Calculated properties

scandium ruthenium nickel silicide ScRuNiSi₂ (I-4m2) by DFT (r2SCAN) => mean atomic volume 14.6 Å3/atom
VPtS₂Se₂ (C2/m) by DFT (r2SCAN) (remark: doubtful: it includes the strain energy of another functional's geometry) => ΔE_f -0.69 eV atom⁻¹
intermetallic NbRu₂Cu (P4/mmm), Ru-site Au (Au_Ru), on 1 of 16 sublattice sites by hybrid DFT (HSE06) => density of states within about 0.4 eV of the Fermi energy 0.594 states/eV per atom
ordered In₀.₇₅Al₀.₂₅Sb (C2), neutral vacant Sb site (Va_Sb) (next to 1 Al and 3 In), calculated in a cell of 48 atoms by DFT (r2SCAN) => average outward displacement of the defect's nearest neighbors -0.277 Å, max. displacement of host atoms 0.955 Å
TaNb3O8F4 (Pmm2) by SevenNet-0 (machine-learned potential) => mean atomic volume 15.9 Å3/atom
Cu3Sn, (0001) film, about 8 Å thick by DFT (r2SCAN) => computed bandgap energy 0.00 eV
LaAg8Te6 (R-3), Au substituting for Ag (7-fold site), 1 in 16 by DFT (r2SCAN) => substitution energy E_sub 0.14 eV
magnesium rhodium antimonide MgRhSb (F-43m), (110) face, 8.7 Å slab by hybrid DFT (HSE06) => WF 4.16 eV
Cd2HgTe3 (Cc), (010) surface, 20.7 Å film by DFT-PBEsol => VBM depth below vacuum 5.10 eV
intermetallic W₃AgRh₈ (P1), two widely spaced dopants by r2SCAN+SOC (remark: doubtful: it includes the strain energy of another functional's geometry) => pair association energy (negative favors association) 0.013 eV
intermetallic Y₅AgIn₄ (P4/mmm), (101) face, 10.5 Å slab by DFT (r2SCAN) => density of states within about 0.2 eV of the Fermi energy 0.862 states/eV per atom
intermetallic Ti₂Ni (Fd-3m), Ti-site Mn (Mn_Ti) (6-fold site), on 1 of 16 sublattice sites by HISS (remark: doubtful: the cell isn't fully relaxed) => density of states within about 0.4 eV of the Fermi energy 0.461 states/eV per atom, spin polarization around the Fermi energy 19.34 %, total spin moment m_s of the cell 4.728 μB, maximum atom-resolved spin moment 4.147 μB
Si₄AsN₃O₂ (P1) by DFT-PBEsol => mean atomic volume 13.5 Å3/atom
intermetallic CaZrIr₂ (P4/mmm), neutral vacant Ca site (Va_Ca), pure-element reservoirs, 32-atom supercell by DFT (r2SCAN) => ΔE_f 3.06 eV
Al₄P₂BiAs (I-4) by PET-MAD-S 1.6 (machine-learned potential) => polycrystalline shear wave velocity 3.103 km s⁻¹, elastic Debye temperature θ_D 357.6 K
HfTi3C2N2 (P4mm), V substituting for Ti (site 1 of 3), 1 in 12 by hybrid DFT (HSE06) => density of states within about 0.4 eV of the Fermi energy 0.200 states/eV per atom, spin polarization around the Fermi energy -1.30 %, total spin moment m_s of the cell 1.661 μB, maximum atom-resolved spin moment 1.860 μB